DFT results

With DFT-LDA, we obtain for the (010) surface plane of alpha-SnS (6.0 Å thick film) (remark: doubtful) an ionisation energy of 5.18 eV. In the lab, SnS (Pnma) shows an ionisation energy of 4.71 eV (single crystal, 300 K, XPS).
Calculations on the (010) surface plane of Ga$_{3}$P$_{2}$Sb (space group Imm2) (12.2 Å thick film) with r²SCAN+rVV10 yield an ionisation energy of 4.76 eV.
With GGA-PBE, we obtain for the (111) surface plane of cubic Ag$_{2}$O (space group Pn-3m) (5.6 Å thick film) an ionisation energy of 5.41 eV.
With PBE+D3, we obtain for the (110) surface of zinc-blende GaP (space group F-43m) (9.7 Å film) an ionisation energy of 5.36 eV. Experimentally, the (110) surface of GaP (F-43m) has an ionisation energy of 5.98 eV (single crystal, (110) face, 1x1 surface).
Calculations on an atomically thin sheet of Hf$_{2}$ZrS$_{4}$Te$_{2}$ (space group C2/m) (1-layer-thick film) with optB88-vdW yield an ionisation energy of 5.77 eV.
Calculations on the (11-20) surface plane of SrMgSeTe (space group R3m) (8.7 Å thick film) with HSE yield an ionisation energy of 5.10 eV.
Calculations on the (11-20) surface of SiGe (space group P-3m1) (7.9 Å film, hydrogen-capped) with GGA-PBE yield an ionisation energy of 4.77 eV.
With GGA-PBE, we obtain for the (010) surface of Si2N2O (space group Cmc21) (8.3 Å film) an ionisation energy of 6.54 eV.
With GGA-PBE, we obtain for the (001) surface of rutile ZnF2 (space group P42/mnm) (4.8 Å film) an ionisation energy of 7.91 eV.
Calculations on an atomically thin sheet of BN (space group P-6m2) (3L) with rev-vdW-DF2 yield an ionisation energy of 5.95 eV.
With HSE06@PBE, we obtain for an atomically thin sheet of Pb$_{3}$GeSSe$_{2}$Te (remark: doubtful) an ionisation energy of 4.87 eV.
With GGA-PBE, we obtain for the (11-20) surface plane of YAlN$_{2}$ (space group P3m1) (8.6 Å thick film) an ionisation energy of 3.81 eV.
With HSE06@PBE, we obtain for the (100) surface of GaAlAs2 (space group Pmn21) (4.0 Å film) an ionisation energy of 5.88 eV.
With r²SCAN, we obtain for the (010) surface plane of In$_{3}$PAsSb (space group Cm) (6.5 Å thick film) an ionisation energy of 5.10 eV.
Calculations on the (001) surface of alpha-cristobalite SiO2 (space group P43212) (5.3 Å film) with GGA-PBEsol yield an ionisation energy of 7.93 eV. In experiments on SiO2 (amorphous), the ionisation energy is 9.4 eV.
With DFT-LDA, we obtain for an atomically thin sheet of Bi$_{3}$SbTe$_{6}$ (space group Cm) (2L) an ionisation energy of 5.16 eV.
With PBE0, we obtain for a selenium-on-sulfur substitution (site 2 of 5) in a sheet of ordered Hf$_{0.4}$Zr$_{0.6}$S$_{2}$ (site fraction 1/20) an ionisation energy of 7.38 eV.
With rev-vdW-DF2, we obtain for an atomically thin sheet of 2H-WTe$_{2}$ (space group P6$_{3}$/mmc) (3L) an ionisation energy of 4.81 eV.
Calculations on the (11-20) surface plane of Al$_{3}$As$_{2}$Sb (space group P3m1) (6.2 Å thick film) with HSE06@PBE yield an ionisation energy of 5.48 eV.
With GGA-PBEsol, we obtain for an atomically thin sheet of CdGeCl$_{6}$ an ionisation energy of 7.66 eV.
Calculations on an atomically thin sheet of ordered In$_{0.5}$Ga$_{0.5}$S (space group P6$_{3}$mc) (1-layer-thick film) with DFT-LDA (remark: doubtful) yield an ionisation energy of 6.75 eV.
With optB88-vdW, we obtain for the (11-20) surface plane of InSc$_{2}$N$_{3}$ (space group P3m1) (6.9 Å thick film) an ionisation energy of 4.34 eV.
Calculations on an atomically thin sheet of BiSbTe$_{3}$ (space group R-3m) (3L) with r²SCAN+D4 (remark: doubtful) yield an ionisation energy of 4.97 eV.
With RPBE, we obtain for the (110) surface of anatase TiO2 (space group I41/amd) (4.0 Å film) an ionisation energy of 5.87 eV. In the lab, TiO2 (anatase, I41/amd) shows an ionisation energy of 7.3 eV (valence band maximum relative to vacuum).